- hexagonal Ti (P6_3/mmc), vacancy-mediated copper diffusion, substitutional on the Ti site, paired with V_Ti: r²SCAN μ(Cu) in the lowest-energy state 0.01 Bohr magnetons, relaxation volume Ω_rel of the lowest-energy state -12.0 Å³, closest Cu-Ti contact in the lowest-energy structure 2.80 Å